DFT results

formula & space group & method & result \\
\hline
Pb$_3$Ca$_9$O$_2$(11-20) & P-3m1 & r2SCAN & specific surface energy 0.79 J/m² \\
As$_2$S$_3$ & Pnma & AMSET without the carriers' screening of phonons (r2SCAN's bands fitted to HSE06's, with spin-orbit coupling) & μ$_e$ (AMSET, 600 K) 17 cm² V⁻¹ s⁻¹; AMSET thermopower at n = 10¹⁹ cm⁻³ and T = 600 K -385 μV K⁻¹; AMSET electron mobility along the second-best axis at 600 K 6 cm² V⁻¹ s⁻¹; inverse electron lifetime due to polar phonons in the impurity-free crystal at 600 K 248.2 per ps; POP share of the total electron scattering rate at 600 K (pure crystal) 91 %; electrical conductivity at an electron concentration of 10¹⁹ cm⁻³ and 600 K (AMSET) 26 S/cm \\
TlSr$_3$Li & Cmcm & Meep, on r2SCAN & WGP ER (λ = 248 nm) 6.6 dB; wire-grid transmittance T at λ = 248 nm 29 % \\
Bi$_{10}$Te$_3$(0001) & R-3m & r2SCAN+D4 & WF 4.05 eV \\
Mg5Al2Te8 & I-4m2 & time-dependent r2SCAN & TDDFT principal electron energy-loss peak position 14.0 eV \\
Pt$_2$Ba & Fd-3m & Meep, on r2SCAN & WGP ER (λ = 365 nm) 25.7 dB; wire-grid transmittance T at λ = 365 nm 65 % \\
Bi$_3$B$_5$O$_{12}$ & Pnma & G0W0 with spin-orbit coupling & theoretical VBM–CBM gap 5.14 eV \\
ZnCu$_2$SiTe$_2$S$_2$ & C2 & r2SCAN & aa component of the lattice thermal conductivity tensor at 300 K (BTE with r2SCAN force constants) 5.95 W m⁻¹ K⁻¹; BTE-calculated b-direction phonon thermal conductivity κ$_{ph}$ at 300 K in r2SCAN 5.88 W m⁻¹ K⁻¹; phonon thermal conductivity along the c axis at 300 K from r2SCAN Boltzmann transport calculations 5.99 W m⁻¹ K⁻¹; r2SCAN BTE mean free path Λ$_{50}$ at 50% thermal conductivity accumulation at 300 K 120.2 nm; isotropic average of the lattice thermal conductivity tensor at 300 K without isotopic disorder (phonon Boltzmann equation, r2SCAN meta-GGA) 5.99 W m⁻¹ K⁻¹; τ$_{4ph}$⁻¹/τ$_{tot}$⁻¹ for heat-carrying modes (r2SCAN-BTE, T = 300 K) 11.7 % \\
ZnGa2GeN4 & I-42m & r2SCAN & aa component of the lattice thermal conductivity tensor at 300 K (BTE with r2SCAN force constants) 84.78 W m⁻¹ K⁻¹; BTE-calculated b-direction phonon thermal conductivity κ$_{ph}$ at 300 K in r2SCAN 84.78 W m⁻¹ K⁻¹; phonon thermal conductivity along the c axis at 300 K from r2SCAN Boltzmann transport calculations 88.79 W m⁻¹ K⁻¹; r2SCAN BTE mean free path Λ$_{50}$ at 50% thermal conductivity accumulation at 300 K 332.3 nm; isotropic average of the lattice thermal conductivity tensor at 300 K without isotopic disorder (phonon Boltzmann equation, r2SCAN meta-GGA) 95.47 W m⁻¹ K⁻¹; τ$_{4ph}$⁻¹/τ$_{tot}$⁻¹ for heat-carrying modes (r2SCAN-BTE, T = 300 K) 3.2 % \\
ZnCo$_7$N$_2$ & Fm-3m & r2SCAN & maximum on-site magnetic moment 2.16 Bohr magnetons; J$_s$ 1.22 T; magnitude of the spin polarisation of the Fermi-level density of states 57 %; energy gain of the FM state over the most stable alternative spin configuration 96 meV per magnetic atom \\
K5AgO2S & P4/mmm & optB86b-vdW & theoretical VBM–CBM gap 1.66 eV \\
MnLaSbO$_6$ & P312 & HSE06 & theoretical VBM–CBM gap 4.02 eV \\